Ta5Sb4 in I4/m, #87, (110)-oriented surface by DFT (r2SCAN) → surface energy 0.77 J/m2